First-principles data

rhombohedral GaAlAsP (R3m) was studied in ensemble Monte Carlo (on r2SCAN's valleys corrected by HSE06), where its drift velocity of electrons at 100 kV/cm equals 1.06 10⁷ cm/s. hexagonal SrCdOS (P63mc) (bands: hse06, direction: fastest, kelvin: 300, field: 100, length: 50, height: 1.13) was studied in ensemble Monte Carlo (on r2SCAN's valleys corrected by HSE06, with an input set by hand) (remark: with an input chosen by hand), where its drift velocity of electrons at 100 kV/cm equals 1.24 10⁷ cm/s, its mean energy of electrons at 100 kV/cm equals 0.076 eV, its mean velocity of electrons over their first 50 nm at 100 kV/cm equals 1.15 10⁷ cm/s and its electron mobility along the field by Monte Carlo equals 190 cm²/(V s).